Q: What does r²SCAN give for the (10-11) surface of rhombohedral LiRuO3 (space group R3c, no. 161) (remark: may be polar)?
A: The surface energy is 1.23 J m-2.